Computed values

hexagonal Cu3SrSi2 in P6/mmm (at the lattice parameters of SrPt3Si2) was studied in r²SCAN, where its mean nearest-neighbour (NN) spacing equals 2.628 Å and its average distance from the Cu site to its 4 nearest neighbors equals 2.495 Å.
Within GGA-PBEsol, RaSrSeTe in R3m is found to have a one-third of the trace of the high-frequency dielectric tensor of 5.863, a directionally averaged long-wavelength refractive index of 2.421 and an extraordinary minus ordinary refractive index of 0.013.
Within SevenNet-l3i5 (machine-learned potential), CsRbK2I4 in P2/m is found to have a volume of 51.3 Å3/atom.
Within r²SCAN, hexagonal Cd2Ti in P6/mmm is found to have a DOS near E_F (about ±0.2 eV) of 0.981 states/eV per atom, an average electron speed at the Fermi level of 2.586 10⁵ m/s, a near-E_F spin polarization of 52.44 % and a largest local magnetic moment (spin contribution) of 1.074 μ_B.
Pd4InGaAl4 in C2/m (-2% uniaxial strain along [001]) was studied in HISS, where its calculated band gap equals 0.00 eV.
Within optB88-vdW, tetragonal Hg2LiBSe4 in I-4 (+3% isotropic strain within the (001) plane) is found to have an elastic strain energy of 6.781 meV/atom and a mean in-plane stress (negative in compression) of 1.431 GPa.
trigonal Ca2SrO3 in P-3m1 was studied in rigid-ion Morse (force field), where its K_0 equals 103 GPa.
Within PBEsol+D3(BJ), hexagonal AgCsS in P63/mmc is found to have a harmonic average of the effective mass of holes over crystal directions of 0.239 m_e.
tetragonal Mo3TiC2N2 in I4/mmm was studied in r²SCAN-L, where its DOS near E_F (about ±0.2 eV) equals 0.623 states/eV per atom.
trigonal HfAs2O6F2 in P-3m1 was studied in optB86b-vdW (remark: doubtful: it includes the strain energy of another functional's geometry), where its ΔE_f equals -2.13 eV atom⁻¹.
orthorhombic VWTe4 in Amm2 was studied in LDA, where its largest local magnetic moment (spin contribution) equals 0.934 μ_B.
cubic BiCu3S4 in P-43m was studied in GGA-PBEsol, where its volume equals 19.7 Å3/atom.
monoclinic La2Sr2O2S3 in C2/m was studied in GGA-PBEsol, where its ΔE_f equals -2.60 eV atom⁻¹.
monoclinic Al3InZn in Cm was studied in GGA-PBEsol, where its volume equals 19.0 Å3/atom.
Within MACE-MPA-0 (machine-learned potential), trigonal ordered Mg0.5Cd0.5HOCl in P3m1 is found to have a ΔE_f of -1.59 eV atom⁻¹.
Within r²SCAN, tetragonal MnPtCo2Cu2 in P4/mmm is found to have a DOS near E_F (about ±0.4 eV) of 0.630 states/eV per atom, a near-E_F spin polarization of -55.44 %, a highest Γ-point phonon frequency of the simulation cell of 296.6 cm^-1 and a largest local magnetic moment (spin contribution) of 3.834 μ_B.